First-principles data

Task: estimate the HSE06 result for a neutral vacancy on the zirconium sublattice (v_Zr) in monoclinic ZrVO4 (space group C2/m) (relative to the pure elements, supercell of 36 atoms) (remark: doubtful: two programs disagree under PBEsol).
Answer: formation energy 10.68 eV

Q: What does r2SCAN give for rhombohedral InGaCrAlO6 (space group R3)?
A: The magnetic moment per atom is 0.30 Bohr magnetons per atom.

Task: estimate the MEAM (force field) result for orthorhombic Ni5Al (space group Pmmn) (remark: doubtful: it relaxed to a cell whose proportions differ from the given one's by over 8%; without LO-TO splitting).
Answer: highest Γ-point phonon frequency 420 cm^-1

In the lab, Bi (phase not stated) shows a mean surface energy of 0.55 J/m² (523 K).
Q: What does PET-OMat-S (machine-learned potential) give for the (0001) surface of Bi (space group P63/mmc) (10.4 Å film)?
A: The surface energy γ is 0.37 J/m^2.

Q: What does PBEsol give for a neutral vacancy on the cobalt sublattice (V_Co) in tetragonal Co2WSi3 (space group P-4m2) (relative to the pure elements, supercell of 24 atoms)?
A: The formation energy is 3.63 eV.

Q: What does PBEsol give for W substituting for Mg in LiNbO3-type MgTiO3 (space group R3c) (1 in 8) (remark: doubtful: the result may have an error that comes from the set-up or the analysis)?
A: The maximum spin magnetic moment on a single atom is 0.734 μ_B.

Q: What does PBEsol give for the neutral hydrogen interstitial (H_i) in orthorhombic CoNi3Ge2Si2 (space group Amm2) (relative to the pure elements, supercell of 32 atoms)?
A: The formation energy is 0.55 eV.

Task: estimate the MS-PBEl result for tetragonal NiCu2Al(100) (space group I-4m2) (5.4 Å thick).
Answer: vacuum work function 4.46 eV

Task: estimate the r2SCAN+SOC result for the (110) surface of Au3Sn2Ge2 (space group C2/m) (11.3 Å film) (remark: doubtful: it includes the strain energy of another functional's geometry).
Answer: surface energy γ 0.55 J/m^2

Q: What does evGW0@r2SCAN give for monoclinic CuZnHgBSe4 (space group C2)?
A: The calculated energy band gap is 0.90 eV.

Task: estimate the r2SCAN result for a neutral vacancy on the tellurium sublattice (V_Te) (site 2 of 2) in rhombohedral La4AsTe3 (space group R-3m) (relative to the pure elements, supercell of 32 atoms).
Answer: formation energy 4.41 eV

Task: estimate the HSE06 result for a neutral vacancy on the gold sublattice (V_Au) (5-fold site) in tetragonal Y2Au3AgGa4 (space group P-4m2) (relative to the pure elements, supercell of 30 atoms) (remark: doubtful: it includes the strain energy of another functional's geometry).
Answer: formation energy 1.26 eV